{"compound": "W3Ru", "space_group": "Pm-3n", "system": "V substituting for W, 1 in 24", "method": "HSE03", "DOS near EF (about ±0.4 eV) [states/eV per atom]": 0.804}
{"compound": "CaY3Ni8", "space_group": "Cm", "system": "Co substituting for Ni (site 3 of 4), 1 in 24", "method": "DFT (r2SCAN)", "DOS near EF (about ±0.4 eV) [states/eV per atom]": 0.736, "spin polarisation near the Fermi level [%]": -12.95, "total magnetic moment per cell [μ_B]": 2.552, "largest local magnetic moment (spin contribution) [μ_B]": 1.681}
{"compound": "orthorhombic Pt5Cu6Zn", "space_group": "Immm", "system": "neutral copper antisite on the platinum site (Cu_Pt) (site 2 of 3), 36-atom cell", "method": "SOGGA", "remark": "doubtful: the average over energy may be far from the value at the Fermi level itself, and can even change the other way", "DOS near EF (about ±0.4 eV) [states/eV per atom]": 0.606}
{"compound": "tetragonal PdIn6", "space_group": "P4/mmm", "system": "neutral indium monovacancy (V_In) (site 2 of 3), 28-atom cell", "method": "r²SCAN-L", "DOS near EF (about ±0.4 eV) [states/eV per atom]": 0.473}
{"compound": "trigonal Ta3Nb2CN4", "space_group": "P3m1", "system": "neutral nitrogen monovacancy (V_N) (site 4 of 4), 40-atom cell", "method": "DFT (r2SCAN)", "DOS near EF (about ±0.4 eV) [states/eV per atom]": 0.250}
{"compound": "Sc4TeSe", "space_group": "P21/m", "system": "Mo substituting for Sc (11-fold site), 1 in 16", "method": "hybrid DFT (HSE06)", "DOS near EF (about ±0.4 eV) [states/eV per atom]": 0.657}
{"compound": "trigonal Hf3Zr3C4N2", "space_group": "P-3m1", "method": "DFT (LDA)", "DOS near EF (about ±0.4 eV) [states/eV per atom]": 0.195}
{"compound": "Sc8GeAs5", "space_group": "I-4", "system": "P substituting for As (site 1 of 2), 1 in 10", "method": "SCAN+rVV10", "DOS near EF (about ±0.4 eV) [states/eV per atom]": 0.842}